First-principles data

1. intermediate formed when Br₂ oxidizes the Ga-As bond of the GaAs model cluster GaCl₂(H₂O)-AsH₂ in water, 3 further explicit waters, etchant at 1 mol/L, multistep oxidation; at this point: with the bond whole and no new group other than water on the metal after the oxidant has split: ωB97M-V/SMD//B3LYP-D4 Ga-As Wiberg bond order (bond to the leaving group) 0.38, IAO-derived charge of the gallium center 0.94 e, leaving As atom charge (IAO) 0.47 e